Calculated properties

half-Heusler HfRhAs (F-43m) was studied in GAM (remark: without LO-TO splitting), where its highest zone-center phonon frequency equals 202 cm⁻¹.
Within r2SCAN+rVV10, a neutral Ge-on-Si antisite defect (GeSi) in ordered Ge0.8Si0.2 (I4_1/amd, #141) (supercell of 50 atoms, under silicon-rich conditions) is found to have a formation energy of -0.04 eV.
Ru substituting for Nb in rock-salt NbC (Fm-3m) (1 in 16) was studied in TM (remark: doubtful: it includes the strain energy of another functional's geometry), where its substitution energy equals 3.46 eV.
Within DFT-PBEsol, Yb-site Sc (ScYb) in YbNiAl (P31m, #157) (sublattice concentration 1/9) (remark: doubtful) is found to have a density of states within about 0.4 eV of the Fermi level of 0.617 states/eV per atom.